Calculated properties

wurtzite aluminium nitride [#186], +0.75% shear deformation between [0001] and [1-100] | MACE-MPA-0 (machine-learned potential) | strain energy Es: 0.188 meV per atom | shearing stress: 0.760 GPa
Nd2CuO4 (neodymium copper oxide) [#139], (001)-plane biaxial strain: +1.5% | CHGNet 0.3.0 (machine-learned potential) | strain energy Es: 5.446 meV per atom | ⟨σ∥⟩ (tension positive): 4.186 GPa
HfTi3O8 [#12], +1.2% shear deformation between [001] and [010] | CHGNet 0.3.0+D3(BJ) (machine-learned potential) | strain energy Es: 0.446 meV per atom | shearing stress: 1.076 GPa
Cd5STe4 [#160], -1.6% strain applied along the [11-20] axis | Stillinger-Weber (force field) | strain energy Es: 1.558 meV per atom | σ (uniaxial, tension positive): -0.975 GPa
PdPt3SiGe3 [#6], ε_biax = -1.5% in the (001) plane, all other strains zero | PET-OMAD-S (machine-learned potential) | strain energy Es: 8.215 meV per atom | ⟨σ∥⟩ (tension positive): -5.756 GPa
orthorhombic magnesium silicon nitride [#33], +2.4% shear deformation between [001] and [010] | MACE-MPA-0 (machine-learned potential) | strain energy Es: 2.258 meV per atom | shearing stress: 2.779 GPa
L21 TiFe2Sn, ε_biax = -1.5% in the (001) plane, all other strains zero | PBEsol | strain energy Es: 10.03 meV per atom | ⟨σ∥⟩ (tension positive): -7.942 GPa
FeCoNi2 [#51], (001)-plane biaxial strain: -0.8% | MACE-MPA-0 (machine-learned potential) | strain energy Es: 1.701 meV per atom | ⟨σ∥⟩ (tension positive): -3.079 GPa
In3GaSe4 [I422], -2.4% biaxial strain in the (110) plane | PBEsol | strain energy Es: 7.145 meV per atom | ⟨σ∥⟩ (tension positive): -1.932 GPa
MnFe3 [#12], +0.75% strain applied along the [100] axis | MACE-MPA-0 (machine-learned potential) | strain energy Es: 0.468 meV per atom | σ (uniaxial, tension positive): 1.787 GPa
Ge4Si [#12], ε_biax = +1.6% in the (100) plane, all other strains zero | GFN1-xTB (tight binding) | strain energy Es: 6.137 meV per atom | ⟨σ∥⟩ (tension positive): 2.463 GPa
rhombohedral BaTiO3 [R3m], +1.5% shear strain between [0001] and [11-20] | rigid-ion Morse (force field) (remark: doubtful) | strain energy Es: 0.683 meV per atom | shearing stress: 1.137 GPa